trigonal Cs₂LiBiBr₆ (#164); r2SCAN+rVV10; calculated density 4.67 g cm⁻³; energy above the convex hull of competing phases 3 meV per atom; cohesive energy per atom 3.02 eV per atom
rhombohedral Pb₄HgTe₅ (#166); r2SCAN+rVV10; calculated density 8.45 g cm⁻³; cohesive energy per atom 2.95 eV per atom